compound, system, theory, remark, result
reaction in which the HF2⁻ anion in water splits the Si–N bond of Si(OH)-NH at one vertex of a Si4(NH)6 cage mimicking silicon nitride (all other vertices bearing H), "microsolvated by 3 extra waters, 1 mol/L etchant, associative route, not the most favorable path found", LC-ωPBE-D3(BJ)/SMD//B3LYP-D4, this method missed its lab check; ωB97M-V's Si-N barriers are far below those from measured etch rates, Gibbs energy barrier at 25 °C (largest rise from the reactants or any minimum reached first) 35.2 kJ/mol
reaction in which HO2⁻ in water oxidizes the silicon–silicon bond of the Si model cluster Si(SiH3)2(OH)-SiH3, "microsolvated by 3 additional H2O, c(etchant) = 1 mol/L, oxidation in multiple steps", LC-ωPBE-D3(BJ)/SMD//B3LYP-D4, this method missed its lab check, "Gibbs energy barrier at 25 °C (largest rise from the reactants or any minimum reached first) 53.2 kJ/mol; log10 of the Eyring rate per bond in s⁻¹ (25 °C, 1 mol/L of etchant) 3.5"
Si–N bond scission by HF in water for the SiH2(NH2)–NHSiH3 cluster model of H-rich SiN_x or polysilazane, "microsolvated by 3 extra waters, 1 mol/L etchant, associative route, not the most favorable path found", r2SCAN-D4/SMD//B3LYP-D4, this method missed its lab check; ωB97M-V's Si-N barriers are far below those from measured etch rates, Gibbs energy barrier at 25 °C (largest rise from the reactants or any minimum reached first) 73.2 kJ/mol
wet-etch step in which H2SO4 in water breaks the Ga-N bond of the GaN cluster model Ga(OH)2(H2O)-NHGa(OH)2(H2O), "route starting with metal binding of the new group, in 1 M pre-associated etchant with 3 extra explicit solvent waters", LC-ωPBE-D3(BJ)/SMD//B3LYP-D4, "this method missed its lab check; the metal has fewer neighbors than in many solids, so may react far more easily than its film; the metal may hold too few waters; ωB97M-V's barriers on metals are below measured ones; forms with a further bridge, which can be much lower, were left out", "Gibbs energy barrier at 25 °C (largest rise from the reactants or any minimum reached first) 68.1 kJ/mol; log10 of the Eyring rate per bond in s⁻¹ (25 °C, 1 mol/L of preassociated etchant) 0.9"
oxidation of the Ge–Ge bond in the germanium cluster model Ge(GeH3)2(OH)–GeH3 by HO2⁻ in aqueous solution, "3 additional explicit waters, etchant concentration 1 mol L⁻¹, via a stepwise oxidation mechanism, not the lowest route located", PBE0-D3(BJ)/SMD//B3LYP-D4, "this method missed its lab check; rough, as a constrained structure stands in for a saddle; ωB97M-V's barriers for Ge and SiGe are far above those from measured etch rates", Gibbs energy barrier at 25 °C (largest rise from the reactants or any minimum reached first) 71.0 kJ/mol
cleavage of the Si–O bond in Si(OH)3-OH by aqueous HF, "no further explicit waters, etchant at 1 mol/L, an alternative to the lowest path found, associative path", ωB97M-V/C-PCM//B3LYP-D4, this method missed its lab check, Gibbs energy barrier at 25 °C (largest rise from the reactants or any minimum reached first) 100.3 kJ/mol
F⁻-promoted Si–Ge bond hydrolysis of the SiGe cluster model Si(GeH3)(OH)2-GeH3 in water, "extra explicit H2O: 3, etchant: 1 mol/L, pathway: direct, no adduct", r2SCAN-D4/SMD//B3LYP-D4, this method missed its lab check; ωB97M-V's barriers for Ge and SiGe are far above those from measured etch rates, "Gibbs energy barrier at 25 °C (largest rise from the reactants or any minimum reached first) 53.1 kJ/mol; log10 of the Eyring rate per bond in s⁻¹ (25 °C, 1 mol/L of etchant) 3.5"
the aqueous cleavage of the Ga-As bond of Ga(OH)2(H2O)-AsH2 (a cluster model of GaAs) by water, "2 further explicit waters, in pure water, hydrolysis", ωB97M-V/SMD//B3LYP-D4, "this method missed its lab check; the metal has fewer neighbors than in many solids, so may react far more easily than its film; the metal may hold too few waters; ωB97M-V's barriers on metals are below measured ones", "Gibbs energy barrier at 25 °C (largest rise from the reactants or any minimum reached first) 80.6 kJ/mol; log10 of the Eyring rate per bond in s⁻¹ (25 °C, in pure water) -1.3"
HF-promoted aqueous-phase hydrolysis of the Si-O linkage in the Si(OH)2F-OSiH3 cluster representing SiO2, "extra explicit waters: 3, etchant: 1 M, mechanism: associative", ωB97M-V/C-PCM//B3LYP-D4, this method missed its lab check, "Gibbs energy barrier at 25 °C (largest rise from the reactants or any minimum reached first) 79.2 kJ/mol; log10 of the Eyring rate per bond in s⁻¹ (25 °C, 1 mol/L of etchant) -1.1"
Si-N cleavage reaction in silicon nitride wet etching by aqueous H2PO4⁻ (model cluster SiF3-NHSiH3), "microsolvated by 3 extra waters, 1 mol/L etchant, associative route, not the most favorable path found", ωB97M-V/SMD//B3LYP-D4, this method missed its lab check; ωB97M-V's Si-N barriers are far below those from measured etch rates, Gibbs energy barrier at 25 °C (largest rise from the reactants or any minimum reached first) 39.2 kJ/mol
aqueous cleavage of the Si-Cl bond of Si(OSiH3)3-Cl (a cluster model of SiO2 with leftover Cl) by water, "microsolvated by 3 additional waters, in pure water, direct adduct-free channel", ωB97M-V/C-PCM//B3LYP-D4, this method missed its lab check, "Gibbs energy barrier at 25 °C (largest rise from the reactants or any minimum reached first) 47.7 kJ/mol; log10 of the Eyring rate per bond in s⁻¹ (25 °C, in pure water) 4.4"
Si-N cleavage reaction in silicon nitride wet etching by aqueous OH⁻ (model cluster Si(NH2)2F-NHSiH3), "no further explicit waters, etchant at 1 mol/L, associative path", LC-ωPBE-D3(BJ)/SMD//B3LYP-D4, "this method missed its lab check; with so few waters the separated reactants lie too high, so the etchant seems too reactive; ωB97M-V's Si-N barriers are far below those from measured etch rates", "Gibbs energy barrier at 25 °C (largest rise from the reactants or any minimum reached first) 77.8 kJ/mol; log10 of the Eyring rate per bond in s⁻¹ (25 °C, 1 mol/L of etchant) -0.8"
the aqueous cleavage of the Si-N bond of Si(NH2)2F-NH2 (a cluster model of silicon nitride) by F⁻, "3 further explicit waters, etchant at 1 mol/L, an alternative to the lowest path found, associative path", LC-ωPBE-D3(BJ)/SMD//B3LYP-D4, this method missed its lab check; ωB97M-V's Si-N barriers are far below those from measured etch rates, Gibbs energy barrier at 25 °C (largest rise from the reactants or any minimum reached first) 87.3 kJ/mol
the aqueous cleavage of the Si-N bond of Si(NH2)(OH)2-N(SiH3)2 (a cluster model of silicon nitride) by OH⁻, "3 further explicit waters, etchant at 1 mol/L, associative path", ωB97M-V/C-PCM//B3LYP-D4, this method missed its lab check; ωB97M-V's Si-N barriers are far below those from measured etch rates, "Gibbs energy barrier at 25 °C (largest rise from the reactants or any minimum reached first) 52.0 kJ/mol; log10 of the Eyring rate per bond in s⁻¹ (25 °C, 1 mol/L of etchant) 3.7"
cleavage of the In-O bond in In(OH)2(H2O)-OSi(OH)3 (a model cluster for In silicate) by aqueous HF, "3 extra explicit H2O, [etchant] = 1 M, incoming ligand coordinates to the metal first", PBE0-D3(BJ)/SMD//B3LYP-D4, "this method missed its lab check; the metal has fewer neighbors than in many solids, so may react far more easily than its film; the metal may hold too few waters; ωB97M-V's barriers on metals are below measured ones; forms with a further bridge, which can be much lower, were left out", "Gibbs energy barrier at 25 °C (largest rise from the reactants or any minimum reached first) 28.0 kJ/mol; log10 of the Eyring rate per bond in s⁻¹ (25 °C, 1 mol/L of etchant) 7.9"
wet-etch step in which HF in water breaks the Ge-Sn bond of the GeSn cluster model GeF3-SnH3, "explicit solvation by 3 further H2O, 1 mol/L etchant, second pathway other than the lowest identified, proceeding associatively", r2SCAN-D4/SMD//B3LYP-D4, this method missed its lab check, Gibbs energy barrier at 25 °C (largest rise from the reactants or any minimum reached first) 164.8 kJ/mol
acid hydrolysis of the Sc–N bond in the ScN cluster model Sc(OH)2(H2O)-NHSc(OH)2(H2O) by aqueous H3O⁺, "3 additional explicit water molecules, 1 M etchant, hydrolysis", ωB97M-V/SMD//B3LYP-D4, "this method missed its lab check; the metal has fewer neighbors than in many solids, so may react far more easily than its film; the metal may hold too few waters; ωB97M-V's barriers on metals are below measured ones; forms with a further bridge, which can be much lower, were left out", "Gibbs energy barrier at 25 °C (largest rise from the reactants or any minimum reached first) 59.9 kJ/mol; log10 of the Eyring rate per bond in s⁻¹ (25 °C, 1 mol/L of etchant) 2.3"
aqueous cleavage of the Si-O bond of Si(OH)2-O in the ring Si(OH)2O(Si(OH)2O)3 (a cluster model of SiO2) by HF, "microsolvated by 3 extra waters, 1 mol/L etchant, associative route, not the most favorable path found", LC-ωPBE-D3(BJ)/SMD//B3LYP-D4, this method missed its lab check, Gibbs energy barrier at 25 °C (largest rise from the reactants or any minimum reached first) 62.3 kJ/mol
cleavage of the Si–Si bond in the Si cluster model Si(OH)3-SiH3 by HF in water, "1 further explicit water, etchant at 1 mol/L, associative path", DLPNO-CCSD(T)/CBS//B3LYP-D4 plus ωB97M-V/SMD solvation, this method missed its lab check, "Gibbs energy barrier at 25 °C (largest rise from the reactants or any minimum reached first) 106.2 kJ/mol; log10 of the Eyring rate per bond in s⁻¹ (25 °C, 1 mol/L of etchant) -5.8"
"cleavage of the Si–Cl bond by water, assisted by H3PO4, in the Si(SiH3)3–Cl cluster model of halogen-etched silicon in aqueous solution", "extra explicit waters: 3, etchant: 1 M, mechanism: associative", PBE0-D3(BJ)/SMD//B3LYP-D4, this method missed its lab check, "Gibbs energy barrier at 25 °C (largest rise from the reactants or any minimum reached first) 44.5 kJ/mol; log10 of the Eyring rate per bond in s⁻¹ (25 °C, 1 mol/L of etchant) 5.0"
wet-chemical oxidation of the silicon–germanium bond in Si(GeH3)2F–GeH3 (SiGe cluster model) by aqueous peracetic acid, "microsolvated by 3 additional H2O, c(etchant) = 1 mol/L, oxidation in multiple steps", ωB97M-V/SMD//B3LYP-D4, this method missed its lab check; ωB97M-V's barriers for Ge and SiGe are far above those from measured etch rates, "Gibbs energy barrier at 25 °C (largest rise from the reactants or any minimum reached first) 80.7 kJ/mol; log10 of the Eyring rate per bond in s⁻¹ (25 °C, 1 mol/L of etchant) -1.3; log10 of the second-order Eyring rate constant per bond in L mol⁻¹ s⁻¹ (25 °C, dilute limit) -1.3"
aqueous cleavage of the Si-Si bond of SiF-Si under the dimer of a nine-atom cage cut from Si(100) and capped with H (a cluster model of silicon) by water, "microsolvated by 3 additional waters, in pure water, direct adduct-free channel", LC-ωPBE-D3(BJ)/SMD//B3LYP-D4, this method missed its lab check; a structure keeps a stray imaginary mode; the vibrations don't confirm a saddle; a lower path may exist, "Gibbs energy barrier at 25 °C (largest rise from the reactants or any minimum reached first) 111.3 kJ/mol; log10 of the Eyring rate per bond in s⁻¹ (25 °C, in pure water) -6.7"
the aqueous cleavage of the Si-O bond of Si(OH)3-OPO(OH)2 (a cluster model of phosphosilicate glass) by HF, "3 further explicit waters, etchant at 1 mol/L, an alternative to the lowest path found, associative path", ωB97M-V/SMD//B3LYP-D4, this method missed its lab check, Gibbs energy barrier at 25 °C (largest rise from the reactants or any minimum reached first) 40.1 kJ/mol
ethylenediamine-assisted hydrolysis of the Si–O bond in the low-k organosilicate cluster model Si(OSiH3)2(CH3)–OSiH3 in aqueous solution, "microsolvated by 3 extra waters, 1 mol/L etchant, associative route, not the most favorable path found", PBE0-D3(BJ)/SMD//B3LYP-D4, this method missed its lab check, Gibbs energy barrier at 25 °C (largest rise from the reactants or any minimum reached first) 71.7 kJ/mol
OH⁻-mediated Si–O bond breaking with N(CH3)4⁺ participation in the SiO2 model compound SiF3-OSi(OH)3 in water, "microsolvated by 3 additional H2O, c(preassociated etchant) = 1 mol/L, associative path", r2SCAN-D4/SMD//B3LYP-D4, this method missed its lab check, "Gibbs energy barrier at 25 °C (largest rise from the reactants or any minimum reached first) 58.1 kJ/mol; log10 of the Eyring rate per bond in s⁻¹ (25 °C, 1 mol/L of preassociated etchant) 2.6"
the aqueous cleavage of the B-O bond of [B(OH)3-OSiH3]⁻ (a cluster model of borosilicate glass) by water (helped by H3PO4), "3 further explicit waters, etchant at 1 mol/L, dissociative path", ωB97M-V/C-PCM//B3LYP-D4, this method missed its lab check, "Gibbs energy barrier at 25 °C (largest rise from the reactants or any minimum reached first) 46.7 kJ/mol; log10 of the Eyring rate per bond in s⁻¹ (25 °C, 1 mol/L of etchant) 4.6"
aqueous cleavage of the Si-N bond of Si(NH2)2F-NHSiH3 (a cluster model of silicon nitride) by NH2OH (by its O), "microsolvated by 3 extra waters, 1 mol/L etchant, associative route, not the most favorable path found", r2SCAN-D4/SMD//B3LYP-D4, this method missed its lab check; ωB97M-V's Si-N barriers are far below those from measured etch rates, Gibbs energy barrier at 25 °C (largest rise from the reactants or any minimum reached first) 58.4 kJ/mol
aqueous cleavage of the Si-O bond of Si(OH)3-OPO(OH)2 (a cluster model of phosphosilicate glass) by F⁻, "extra explicit waters: 3, etchant: 1 M, mechanism: associative", r2SCAN-D4/SMD//B3LYP-D4, this method missed its lab check, "Gibbs energy barrier at 25 °C (largest rise from the reactants or any minimum reached first) 30.6 kJ/mol; log10 of the Eyring rate per bond in s⁻¹ (25 °C, 1 mol/L of etchant) 7.4"
Si-N bond-breaking reaction in wet etching of silicon nitride (modeled as a Si(NH2)2F-NHSiH3 cluster) by aqueous OH⁻ with N(CH3)4⁺, "microsolvated by 3 additional H2O, c(preassociated etchant) = 1 mol/L, associative path", LC-ωPBE-D3(BJ)/SMD//B3LYP-D4, "this method missed its lab check; probably overstates the barrier, as another protonated group would leave first; ωB97M-V's Si-N barriers are far below those from measured etch rates", "Gibbs energy barrier at 25 °C (largest rise from the reactants or any minimum reached first, even off the path) 48.7 kJ/mol; log10 of the Eyring rate per bond in s⁻¹ (25 °C, 1 mol/L of preassociated etchant) 4.3"
aqueous oxidation of the Ge-H bond of GeH(GeH3)2-H (a cluster model of germanium) by H2O2 with H3O⁺, "1 mol dm⁻³ preassociated etchant, 3 further water molecules treated explicitly, oxidation in one elementary step", r2SCAN-D4/SMD//B3LYP-D4, this method missed its lab check; ωB97M-V's barriers for Ge and SiGe are far above those from measured etch rates, "Gibbs energy barrier at 25 °C (largest rise from the reactants or any minimum reached first) 71.0 kJ/mol; log10 of the Eyring rate per bond in s⁻¹ (25 °C, 1 mol/L of preassociated etchant) 0.3"
aqueous cleavage of the Si-O bond of Si(CH3)3-OSi(OH)3 (a cluster model of a silylated oxide or low-k film) by acetic acid, "extra explicit waters: 3, etchant: 1 M, mechanism: associative", LC-ωPBE-D3(BJ)/SMD//B3LYP-D4, this method missed its lab check, "Gibbs energy barrier at 25 °C (largest rise from the reactants or any minimum reached first) 122.2 kJ/mol; log10 of the Eyring rate per bond in s⁻¹ (25 °C, 1 mol/L of etchant) -8.6"
aqueous scission of the silicon–nitrogen bond in Si(NH2)3-NHSi(CH3)3 (a molecular model for SiCN) by HF in the presence of H3O⁺, "microsolvated by 3 additional H2O, c(preassociated etchant) = 1 mol/L, associative path", ωB97M-V/C-PCM//B3LYP-D4, "this method missed its lab check; probably overstates the barrier, as another protonated group would leave first; ωB97M-V's Si-N barriers are far below those from measured etch rates", "Gibbs energy barrier at 25 °C (largest rise from the reactants or any minimum reached first) 53.4 kJ/mol; log10 of the Eyring rate per bond in s⁻¹ (25 °C, 1 mol/L of preassociated etchant) 3.4"